Computed values

formula & space group & case & method & remark & result \\
\hline
GaBrI2 & C2/m & at 1.5 GPa & PET-OMAD-S+D3(BJ) (machine-learned potential) & - & volume per atom 33 Å³/atom \\
V3W5 & Im-3m & (110) biaxial strain, ε_∥ = +1.5%, ε_⊥ = 0 & r²SCAN & without LO-TO splitting & highest Γ-point phonon frequency 290 cm⁻¹ \\